Computed values

Sr4Au4AsPBi2 [Imm2], neutral Bi vacancy, 24-atom cell / PBEsol (remark: doubtful: the moment doesn't fit the electron count, so bands are partly filled on this k-mesh) / net spin moment of the cell: 0.764 μB / largest spin moment on one atom: 0.075 μB
SrI2 (strontium iodide) [Pnma, #62], neutral vacant I site (Va_{I}) (3-fold site), supercell size: 24 atoms / PBE / net spin moment of the cell: 1 μB / largest spin moment on one atom: 0.032 μB
Mg6SnZnO8 [C2/m, #12], Al at the Mg position (Al_{Mg}) (site 1 of 3), 8.33% Al substitution / PBE+D3 (remark: doubtful: the moment doesn't fit the electron count, so bands are partly filled on this k-mesh) / net spin moment of the cell: 0.510 μB / largest spin moment on one atom: 0.116 μB
α-silicon nitride, Al at the Si position (Al_{Si}) (site 2 of 2), site fraction 1/12 / LDA (remark: doubtful) / net spin moment of the cell: 0.354 μB / largest spin moment on one atom: 0.062 μB
Ga4AlP5 [R3m, #160], Sn at the Ga position (Sn_{Ga}) (site 4 of 4), 25% Sn substitution / r2SCAN (remark: doubtful: the moment doesn't fit the electron count, so bands are partly filled on this k-mesh) / net spin moment of the cell: 0.828 μB / largest spin moment on one atom: 0.150 μB
ZnRh2O4 (zinc rhodium oxide) [Fd-3m, #227], neutral vacant Rh site (Va_{Rh}), supercell size: 56 atoms / RPBE / net spin moment of the cell: 0.998 μB / largest spin moment on one atom: 0.103 μB
Cu6As2P3Br3 [R3], Pb substituting for As (site 1 of 2), 1 in 4 / LDA (remark: doubtful) / net spin moment of the cell: 0.001 μB / largest spin moment on one atom: 0.000 μB
In3Ga5N8 [P3m1, #156], Zn at the In position (Zn_{In}) (site 2 of 3), 11.1% Zn substitution / LDA (remark: doubtful: a missing or small moment may come from starting with too little spin, or none) / net spin moment of the cell: 0.000 μB / largest spin moment on one atom: 0.000 μB
Zn4SnSiO8 [F-43m, #216], P at the O position (P_{O}) (1-fold site), site fraction 1/32 / r2SCAN+rVV10 / net spin moment of the cell: 1 μB / largest spin moment on one atom: 0.263 μB
InF3 [R-3c], Sn substituting for In, 1 in 8 / MS2 (remark: doubtful) / net spin moment of the cell: 0.407 μB / largest spin moment on one atom: 0.150 μB
GeSi3 [P-6m2], P substituting for Si (site 3 of 3), 16.7% P / PBEsol (remark: doubtful) / net spin moment of the cell: 0.122 μB / largest spin moment on one atom: 0.018 μB
MgCdZnTe3 [P3m1, #156], In at the Zn position (In_{Zn}), site fraction 1/4 / r2SCAN (remark: doubtful: the moment doesn't fit the electron count, so bands are partly filled on this k-mesh) / net spin moment of the cell: 0.667 μB / largest spin moment on one atom: 0.148 μB
perovskite potassium magnesium trifluoride [Pm-3m, #221], Cu at the Mg position (Cu_{Mg}), site fraction 1/8 / PBEsol+U / net spin moment of the cell: 0.999 μB / largest spin moment on one atom: 0.753 μB
Ga2BAs3 [P3m1, #156], neutral B self-interstitial (B_{i}), supercell size: 24 atoms / rSCAN (remark: doubtful) / net spin moment of the cell: 0.328 μB / largest spin moment on one atom: 0.015 μB
Rb3TaO8 [I-42m], neutral Rb vacancy (12-fold site), 24-atom cell / r2SCAN / net spin moment of the cell: 1 μB / largest spin moment on one atom: 0.113 μB
cubic STO [Pm-3m, #221], vanadium at the Ti position, 25% V substitution / PBE+U / net spin moment of the cell: 1 μB / largest spin moment on one atom: 0.920 μB
Al4PAs2Sb [Pm], neutral As interstitial, 32-atom cell / PBE / net spin moment of the cell: 1 μB / largest spin moment on one atom: 0.243 μB
Mo2SeTe3 [P3m1, #156], Cl at the Se position (Cl_{Se}) (site 2 of 2), 12.5% Cl substitution / LDA (remark: doubtful) / net spin moment of the cell: 0.069 μB / largest spin moment on one atom: 0.022 μB
Zn4Si3GeN8 [P1, #1], neutral vacant Zn site (Va_{Zn}) (site 1 of 4), supercell size: 32 atoms / PBEsol / net spin moment of the cell: 2 μB / largest spin moment on one atom: 0.246 μB
MgZn5O6 [P3m1, #156], neutral vacant Zn site (Va_{Zn}) (site 5 of 5), supercell size: 36 atoms / r2SCAN (remark: doubtful: the moment doesn't fit the electron count, so bands are partly filled on this k-mesh) / net spin moment of the cell: 1.749 μB / largest spin moment on one atom: 0.350 μB
TiCl3 (titanium(III) chloride), Pb at the Ti position (Pb_{Ti}) in a sheet, site fraction 1/8 / AM05 / net spin moment of the cell: 6 μB / largest spin moment on one atom: 0.873 μB
In3GaN4 [P3m1, #156], C at the N position (C_{N}) (site 2 of 4), 25% C substitution / r2SCAN (remark: doubtful) / net spin moment of the cell: 0.261 μB / largest spin moment on one atom: 0.084 μB
LiSrTiH6 [F-43m, #216], Ni at the Li position (Ni_{Li}), site fraction 1/4 / r2SCAN (remark: doubtful) / net spin moment of the cell: 3 μB / largest spin moment on one atom: 1.062 μB
AuCrS2 [R-3m, #166], neutral vacant Cr site (Va_{Cr}), supercell size: 32 atoms / WC (remark: doubtful: the moment doesn't fit the electron count, so bands are partly filled on this k-mesh) / net spin moment of the cell: 5.263 μB / largest spin moment on one atom: 2.758 μB
MgZnSiO4 [Imma, #74], neutral vacant Si site (Va_{Si}), supercell size: 28 atoms / PBE+D3 / net spin moment of the cell: 4 μB / largest spin moment on one atom: 0.769 μB
InGaP2 [P3m1, #156], neutral vacant In site (Va_{In}), supercell size: 36 atoms / revPBE (remark: doubtful) / net spin moment of the cell: 0.250 μB / largest spin moment on one atom: 0.042 μB
SnSiO4 [C2221, #20], Cl at the O position (Cl_{O}) (site 2 of 2), 12.5% Cl substitution / PBEsol / net spin moment of the cell: 1 μB
HfZrBr8 [P2, #3], S at the Br position (S_{Br}) (site 2 of 4), site fraction 1/32 / optB88-vdW / net spin moment of the cell: 1 μB / largest spin moment on one atom: 0.766 μB
In3GaO6 [R3, #146], Zn at the Ga position (Zn_{Ga}), site fraction 1/4 / LDA / net spin moment of the cell: 1 μB / largest spin moment on one atom: 0.129 μB
zinc-blende aluminum arsenide, Eu at the Al position (Eu_{Al}), site fraction 1/27 / r2SCAN (remark: doubtful) / net spin moment of the cell: 7.017 μB / largest spin moment on one atom: 6.533 μB
InAlN2 [P3m1, #156], neutral H at an interstitial site (H_{i}), supercell size: 36 atoms / PBEsol (remark: doubtful) / net spin moment of the cell: 0.125 μB / largest spin moment on one atom: 0.005 μB
In4As3Sb [R3m, #160], Cd at the In position (Cd_{In}) (site 1 of 4), 25% Cd substitution / PBE (remark: doubtful: a missing or small moment may come from starting with too little spin, or none) / net spin moment of the cell: 0.000 μB / largest spin moment on one atom: 0.000 μB